DFT results

The band of the Mo-O stretch of O bonded to Mo and W (mixed with the W-O stretch of O bonded to Mo and W; one mode per cell) at the reacting site after the step MoO2Cl2 → MoO2Cl* + Cl* on clean W(110) surface (cell covering 1.1 square nanometres) was studied in r2SCAN+rVV10 (remark: not checked against measurements; the product may have lower forms), where its infrared intensity I_⊥ (per cell, field perpendicular to the surface plane) equals 3.9 km/mol.